Calculated properties

compound; space group; case; theory; remark; result
MgF2 (bulk); P42/mnm; etch reaction MgF2(s) + N2H4(g) → MgF2(N2H4)(g); r²SCAN+rVV10; -; overall reaction energy per atom removed 2.97 eV
non-crystalline In–Ga–Zn oxide with [In]:[Ga]:[Zn] = 1:1:2; -; "Zn atom (bonded to 4 O; 3.27 Å from the defect) at interstitial H (charge -1; as a hydroxyl; nearest metals Zn at 2.5 Å, Zn at 2.6 Å, Ga at 2.7 Å, In at 2.9 Å and Zn at 3.0 Å)"; r2SCAN; "such values missed their lab check; a learned potential made the glass; metals trap two of the electrons, and in HSE06 such forms are almost never as stable as charge +1; includes a lasting rearrangement of the glass"; "quadrupole coupling C_Q of ⁶⁷Zn 22.2 MHz; field-gradient asymmetry η 0.35"
Ni2Al3; P-3m1, trigonal; interstitial B atom, B replaces Ni and the displaced Ni goes off-lattice (lowest-energy site), 8 Al/3 Ni neighbours, vs. α-rhombohedral B; r2SCAN; "not checked against measurements; the lowest interstitial has a host atom off its site, which may take a high barrier to reach; in the undisturbed crystal it would dissolve less, bind to vacancies more strongly and perhaps move faster"; solution energy (without zero-point energy) 1.72 eV
hexagonal wurtzite Zn0.67Mg0.33O(0001) slab between the Ti-terminated (111) surfaces of two TiC electrodes shorted together; -; 8 cation layers thick, ordered alloy with zigzag minority-cation chains, rock-salt TiC strained to match the film, single domain; LDA on r²SCAN+rVV10 geometries; "not checked against measurements; the electrode is strained by up to 6.1%; an interface reacted; carriers spilled into the film in r2SCAN+rVV10, so barriers and fields reflect a pinned band edge, not the interface"; out-of-plane electric field in the film (negative if it opposes the polarization) 5.5 MV/cm